- PdMnTe₄ (P2/m): BEEF-vdW net magnetic moment 0.42 μB/atom
- PdMnP (P4/nmm), (100)-oriented surface, 5.4 Å thick: PBEsol net magnetic moment 0.75 μB/atom